We ran AM05 on monoclinic AgSn (space group P21/m) and found that its DOS within ~0.2 eV of EF is 0.361 states/eV per atom and its ⟨vF⟩ is 9.562 10⁵ m/s.